Calculated properties

formula  space group  case  method  result
CaCoGeSi₂  I4mm  -  PBEsol  frequency of the lowest Γ-point optical mode (negative values denote imaginary frequencies) 115.9 cm^-1
ZrNbN2  P4/mmm  +2.25% shear strain between [110] and [001]  HSE06  calculated bandgap energy 0.00 eV